1. BeCdO2 (Pmn21, no. 31): PBEsol V/N 10 Å³ per atom